Computed values

crystal & symmetry & functional & result \\
\hline
RbCd$_{2}$InCl$_{6}$ & C2/c & r2SCAN+rVV10 & electric field gradient (EFG) V$_{zz}$ at indium nuclei -2.28 ×10²¹ V/m²; asymmetry parameter η of the In EFG tensor 0.42; absolute value of eQV_zz/h at the indium nucleus 42.5 MHz; highest In NQR frequency 6.99 MHz \\
Zr$_{3}$Fe$_{3}$CuGe$_{2}$ & P$\bar{6}$2m & r²SCAN & electric field gradient (EFG) V$_{zz}$ at zirconium nuclei 1.55 ×10²¹ V/m²; asymmetry parameter η of the Zr EFG tensor 0.97; absolute value of eQV_zz/h at the zirconium nucleus 6.59 MHz; highest Zr NQR frequency 1.75 MHz; electric field gradient (EFG) V$_{zz}$ at iron nuclei 2.45 ×10²¹ V/m²; asymmetry parameter η of the Fe EFG tensor 0.03 \\
ScRhIrGa & Pmmm & r²SCAN & electric field gradient (EFG) V$_{zz}$ at scandium nuclei 1.44 ×10²¹ V/m²; asymmetry parameter η of the Sc EFG tensor 0.06; absolute value of eQV_zz/h at the scandium nucleus 7.65 MHz; highest Sc NQR frequency 1.64 MHz; electric field gradient (EFG) V$_{zz}$ at rhodium nuclei -6.47 ×10²¹ V/m²; asymmetry parameter η of the Rh EFG tensor 0.54 \\
ZrNiSi$_{2}$ & Cmcm & r²SCAN & electric field gradient (EFG) V$_{zz}$ at zirconium nuclei 4.84 ×10²¹ V/m²; asymmetry parameter η of the Zr EFG tensor 0.26; absolute value of eQV_zz/h at the zirconium nucleus 20.6 MHz; highest Zr NQR frequency 6.09 MHz; electric field gradient (EFG) V$_{zz}$ at nickel nuclei 0.86 ×10²¹ V/m²; asymmetry parameter η of the Ni EFG tensor 0.86 \\
YMoN$_{3}$ & Ama2 & r²SCAN & electric field gradient (EFG) V$_{zz}$ at yttrium nuclei 8.72 ×10²¹ V/m²; asymmetry parameter η of the Y EFG tensor 0.45; electric field gradient (EFG) V$_{zz}$ at molybdenum nuclei 3.61 ×10²¹ V/m²; asymmetry parameter η of the Mo EFG tensor 0.18; absolute value of eQV_zz/h at the molybdenum nucleus 1.92 MHz; highest Mo NQR frequency 0.572 MHz \\
CsFe(SO$_{4}$)$_{2}$ & P$\bar{3}$ & r2SCAN+U & electric field gradient (EFG) V$_{zz}$ at sulfur nuclei -2.85 ×10²¹ V/m²; asymmetry parameter η of the S EFG tensor 0.00; absolute value of eQV_zz/h at the sulfur nucleus 4.79 MHz; highest S NQR frequency 2.39 MHz \\
ordered Ba$_{0.75}$Sr$_{0.25}$Mg$_{2}$ & R3m & r²SCAN & electric field gradient (EFG) V$_{zz}$ at strontium nuclei 0.40 ×10²¹ V/m²; asymmetry parameter η of the Sr EFG tensor 0.00; absolute value of eQV_zz/h at the strontium nucleus 2.93 MHz; highest Sr NQR frequency 0.488 MHz \\
SrCaBiF$_{2}$ & I4mm & r²SCAN & electric field gradient (EFG) V$_{zz}$ at strontium nuclei -2.00 ×10²¹ V/m²; asymmetry parameter η of the Sr EFG tensor 0.00; absolute value of eQV_zz/h at the strontium nucleus 14.8 MHz; highest Sr NQR frequency 2.46 MHz; electric field gradient (EFG) V$_{zz}$ at calcium nuclei 0.57 ×10²¹ V/m²; asymmetry parameter η of the Ca EFG tensor 0.00 \\